Computed values

Within r²SCAN, tetragonal U2IrC2 (space group I4/mmm) is found to have an E_form of -0.46 eV/atom.